{"formula": "pristine Ta(110)", "case": "surface Ta atom (bonded to 10 Ta, and to 2 C and 2 O of the adsorbate; level with the adsorbate-free surface's top heavy atom) beside the adsorbed product of the step Ru(dmbd)(CO)3 → Ru(dmbd)(CO)2* + CO* (dmbd = 2,3-dimethylbutadiene), coverage 0.81 per nm²", "xc": "r2SCAN+rVV10", "remark": "the product may have lower forms", "closest Ta–C contact distance to the adsorbate [Å]": 2.20, "length of the longest tantalum–carbon bond to the adsorbed species [Å]": 2.21}